Calculated properties

At the B2GP-PLYP-D3(BJ)//ωB97X-D3(BJ) level, the gas-phase dissociative ionization e⁻ + AsH2Me → AsHMe⁺ + H + 2 e⁻ (remark: not checked against measurements) shows a thermochemical threshold Eth(0 K) of 11.48 eV.